r2SCAN+rVV10 run on initially bare Rh(111), after adsorbing 5.4 F per nm², reaction F(g) → F(surface), 0.75 nm² cell (remark: this method missed its lab check; r2SCAN+rVV10's magnetism here may be an artefact) finished: avg. reaction energy, zero to current coverage = -3.67 eV
rev-vdW-DF2//r2SCAN+rVV10 run on initially bare Cu(111), after adsorbing 18.2 Br per nm², reaction HBr(g) → Br(surface) + 1/2 H2(g), 0.66 nm² cell (remark: r2SCAN+rVV10 missed its lab check; a lower structure may exist; a rebuilt layer, which a real surface needn't reach) finished: avg. reaction energy, zero to current coverage = -0.55 eV
HSE06//r2SCAN+rVV10 run on Si(111)(2×2) + 3.9 Cl/nm², adsorbed on the bare adatom–rest-atom surface, reaction 1/2 Cl2(g) → Cl(surface), A = 1.53 nm² per surface cell (remark: r2SCAN+rVV10 missed its lab check on metals) finished: avg. reaction energy, zero to current coverage = -2.69 eV, average ΔE of reaction over the coverage range from 2.6 per nm² to the present coverage = -2.49 eV
r2SCAN+rVV10 run on clean Ag(100) surface after uptake of 24.1 F atoms/nm², reaction 1/2 F2(g) → F(surface), A = 1.33 nm² per surface cell (remark: this method missed its lab check; a rebuilt layer, which a real surface needn't reach) finished: avg. reaction energy, zero to current coverage = -2.64 eV, average ΔE of reaction over the coverage range from 18.1 per nm² to the present coverage = -2.58 eV
HSE06//r2SCAN+rVV10 run on I-adsorbed InP(110) (θ = 8.2 I/nm², initially adsorbate-free surface), reaction HI(g) → I(surface) + 1/2 H2(g), A = 1.47 nm² per surface cell (remark: r2SCAN+rVV10 missed its lab check on metals; a rebuilt layer, which a real surface needn't reach) finished: avg. reaction energy, zero to current coverage = -0.87 eV
r2SCAN+rVV10 run on initially bare Al(100), after adsorbing 6.3 I per nm², reaction I(g) → I(surface), 1.27 nm² cell (remark: this method missed its lab check; a rebuilt layer, which a real surface needn't reach) finished: avg. reaction energy, zero to current coverage = -2.64 eV
RPBE//r2SCAN+rVV10 run on initially bare Ir(100), after adsorbing 6.8 Br per nm², reaction Br(g) → Br(surface), 1.18 nm² cell (remark: r2SCAN+rVV10 missed its lab check) finished: avg. reaction energy, zero to current coverage = -2.50 eV
RPBE//r2SCAN+rVV10 run on O/H-Ge(110) (one H atop every surface Ge, 0.7 O per nm²), reaction H2O(g) → O(surface) + H2(g), A = 1.36 nm² per surface cell (remark: r2SCAN+rVV10 missed its lab check on metals) finished: avg. reaction energy, zero to current coverage = 0.09 eV
r2SCAN+rVV10 run on hydroxyl-terminated monoclinic-phase ZrO2(001) carrying 7.5 bridging OH groups per nm², after 5.6 OH groups per nm² were each replaced by one Br, reaction OH(surface) + 1/2 Br2(g) → Br(surface) + 1/2 O2(g) + 1/2 H2(g), A = 1.07 nm² per surface cell (remark: not checked against measurements) finished: avg. reaction energy, zero to current coverage = 1.98 eV
r2SCAN+rVV10 run on Cl-adsorbed AlN(10-10) (θ = 8.6 Cl/nm², initially adsorbate-free surface), reaction Cl(g) → Cl(surface), A = 0.93 nm² per surface cell (remark: not checked against measurements; a rebuilt layer, which a real surface needn't reach) finished: avg. reaction energy, zero to current coverage = -3.29 eV
HSE06//r2SCAN+rVV10 run on β-Si3N4(0001) with 6.0 OH and 6.0 NH per nm², after replacing 0.7 OH per nm² by Br, reaction OH(surface) + HBr(g) → Br(surface) + H2O(g), 1.50 nm² cell (remark: not checked against measurements; the starting surface has a lower form) finished: avg. reaction energy, zero to current coverage = 0.41 eV
rev-vdW-DF2//r2SCAN+rVV10 run on hexagonal 4H-SiC(11-20), initially bare, with F adsorbed at 14.9 per nm², reaction F(g) → F(surface), A = 1.07 nm² per surface cell (remark: r2SCAN+rVV10 missed its lab check on metals; a rebuilt layer, which a real surface needn't reach) finished: avg. reaction energy, zero to current coverage = -5.38 eV